Simulation summary

surface decomposition of Mo(C6H6)* to Mo* + C6H6* over Mo(321) by harmonic transition-state theory on RPBE//rev-vdW-DF2 (remark: the barrier may be far too high, as the path may not begin at the reactant's lowest pose; DFT didn't follow the whole path) → log10 k_fwd (s⁻¹) at 200 °C 3.2, log10 k_fwd (s⁻¹) at 300 °C 4.9, log10 k_fwd (s⁻¹) at 400 °C 6.2, log₁₀(k_−1/s⁻¹), reverse step, per site with θ = 1 for each reacting adsorbate, T = 300 °C 5.1
BHCl2* → BHCl* + Cl* on Rh(111) by harmonic transition-state theory on optB88-vdW//rev-vdW-DF2 (remark: the same calculation in rev-vdW-DF2 missed its lab check on barriers; further bonds break past the saddle) → log10 k_fwd (s⁻¹) at 200 °C 11.7, log10 k_fwd (s⁻¹) at 300 °C 11.9, log10 k_fwd (s⁻¹) at 400 °C 12.1, log₁₀(k_−1/s⁻¹), reverse step, per site with θ = 1 for each reacting adsorbate, T = 300 °C 9.3, log10 of the probability of reaction per surface impingement from the gas at 300 °C 0.0